Formula & Symmetry & System & Functional & Remark & Result \\
\hline
RbO4I & I41/a & (100) surface, 9.0 Å film & hybrid DFT (HSE06) & - & mean distance to the closest neighbouring atom 1.931 Å; separation of the film's two opposite outermost atomic planes 8.584 Å; minimum interatomic distance 1.745 Å \\
monoclinic Sr2SnS3 (001) & C2/c, No. 15 & 11.9 Å thick & DFT (PBEsol) & - & mean distance to the closest neighbouring atom 2.733 Å; separation of the film's two opposite outermost atomic planes 10.42 Å; minimum interatomic distance 2.601 Å \\
monoclinic Cd3Zn2S3Te2 (010) & Cm, No. 8 & 4.2 Å thick & hybrid DFT (HSE06) & - & mean distance to the closest neighbouring atom 2.413 Å; separation of the film's two opposite outermost atomic planes 3.207 Å; minimum interatomic distance 2.252 Å \\
hexagonal SnBr2 (10-10) & P63/m, No. 176 & 14.3 Å thick & DFT (r2SCAN) & - & mean distance to the closest neighbouring atom 2.782 Å; separation of the film's two opposite outermost atomic planes 13.88 Å; minimum interatomic distance 2.689 Å \\
tetragonal Li2RaSnSe4 (100) & I-42m, No. 121 & 10.7 Å thick & hybrid DFT (HSE06) & - & mean distance to the closest neighbouring atom 2.644 Å; separation of the film's two opposite outermost atomic planes 10.16 Å; minimum interatomic distance 2.504 Å \\
hexagonal VAu3 (0001) & P63/mmc, No. 194 & 9.2 Å thick & DFT (r2SCAN) & not the ground state & mean distance to the closest neighbouring atom 2.842 Å; separation of the film's two opposite outermost atomic planes 7.211 Å; minimum interatomic distance 2.805 Å \\
KBiTe2 & R-3m & (10-10) surface, 6.5 Å film & DFT (r2SCAN) & - & mean distance to the closest neighbouring atom 3.108 Å; separation of the film's two opposite outermost atomic planes 6.296 Å; minimum interatomic distance 2.810 Å \\
monoclinic HfTiTe4 & P2/m, No. 10 & sheet, 1 monolayer & r2SCAN+D3(BJ) & - & mean distance to the closest neighbouring atom 2.807 Å; distance between the outermost atomic planes 3.497 Å; a 3.883 Å; length of lattice vector b 6.728 Å \\